{"formula": "Tl3NdSm2S6", "sg": "C2/m, #12", "xc": "r²SCAN+rVV10", "electron effective mass along the b axis [m_e]": 0.60, "me*[100] [m_e]": 0.61, "out-of-plane (⊥ ab) electron effective mass m* [m_e]": 7.9}
{"formula": "Rb2KBi", "sg": "P63/mmc, #194", "xc": "HSE06", "calculated VBM–CBM gap [eV]": 0.41}
{"formula": "BaPdCuGe2", "sg": "I-4m2, #119", "xc": "r2SCAN", "plasma frequency [eV]": 4.81, "root-mean-square Fermi velocity [×10⁵ m/s]": 5.80, "ρλ [×10⁻¹⁶ Ω m²]": 13.2, "smallest intraband plasma frequency [eV]": 4.47, "largest principal plasma frequency [eV]": 4.97, "best-axis ρλ [×10⁻¹⁶ Ω m²]": 11.4}
{"formula": "TiVMo2O6", "sg": "R3, #146", "xc": "r²SCAN+U", "opposite-spin valence band edge below the VBM [eV]": 0.82, "energy separation between the spin-up and spin-down conduction band minima [eV]": 0.21}
{"formula": "Ba4GeN4", "sg": "P-1", "xc": "r2SCAN", "Ba 5p orbital occupancy per atom": 5.9, "DOS-weighted average of E − E_VBM over occupied Ba 5p states [eV]": -12.47, "Ge 4s orbital occupancy per atom": 1.0, "DOS-weighted average of E − E_VBM over occupied Ge 4s states [eV]": -9.61, "Ge 4p orbital occupancy per atom": 1.5, "DOS-weighted average of E − E_VBM over occupied Ge 4p states [eV]": -3.68}
{"formula": "SmRh3Si2", "sg": "P6/mmm, #191", "xc": "r2SCAN", "nearest-neighbour Rh–Si distance [angstrom]": 2.42, "nearest-neighbour Sm–Si distance [angstrom]": 3.20}
{"formula": "SrPdAl6", "sg": "P4/mmm, #123", "xc": "r2SCAN", "wavelength of the reflectance dip [nm]": 660, "reflectance at the dip minimum [%]": 49}
{"formula": "Y2Co5GaB2", "sg": "P4/mbm, #127", "xc": "r2SCAN", "mean atomic volume [Å³/atom]": 12.3}
{"formula": "Y3Mg3PdSi2", "sg": "P-62m", "xc": "r2SCAN", "E_f [eV atom⁻¹]": -0.73}
{"formula": "LaAgIn2", "sg": "Cmcm, #63", "xc": "r2SCAN", "electronic DOS at the Fermi energy [per eV per atom]": 0.56}
{"formula": "MgSbAsO6", "sg": "P-31c, #163", "xc": "r²SCAN shifted to the HSE06 gap", "E_onset (direct absorption, α = 1/μm) [eV]": 4.83, "calculated optical absorption onset relative to Eg [eV]": 0.18, "E_onset (direct absorption, α = 10/μm) [eV]": 6.03, "direct optical absorption coefficient α at λ = 589 nm [per μm]": 0.00, "ideal solar cell efficiency η (thickness L = 0.5 μm, direct absorption) [%]": 0.0}
{"formula": "TaTe2", "sg": "R-3m", "xc": "r²SCAN+rVV10", "ρ × λ (worst axis) [×10⁻¹⁶ Ω m²]": 49.3}
{"formula": "Pb3P6O6N8", "sg": "P-3, #147", "xc": "r2SCAN", "CBM effective mass [m_e]": 0.71}
{"formula": "Gd2CoPo2O6(SO4)2", "sg": "P-1, #2", "xc": "r²SCAN+U", "μ_0M_s [T]": 0.12}
{"formula": "Zr4InSn", "sg": "P4/mcc", "xc": "r2SCAN", "Zr 4d orbital occupancy per atom": 3.0, "barycentre of the filled part of the Zr 4d band referenced to the Fermi energy [eV]": -1.11, "In 5s orbital occupancy per atom": 1.1, "barycentre of the filled part of the In 5s band referenced to the Fermi energy [eV]": -5.94, "In 5p orbital occupancy per atom": 2.5, "barycentre of the filled part of the In 5p band referenced to the Fermi energy [eV]": -2.10}
{"formula": "Ba5Al5Pb", "sg": "P-6m2, #187", "xc": "r2SCAN", "unscreened free-carrier plasma energy ħω_p [eV]": 2.26, "smallest eigenvalue of the unscreened plasma frequency tensor [eV]": 2.08, "lowest plasmon energy ħω_pl [eV]": 9.61, "solar absorptance of an opaque sample [%]": 49, "luminous transmittance T_lum for a 10 nm thin film [%]": 27, "bandwidth of hyperbolic dispersion [eV]": 0.00}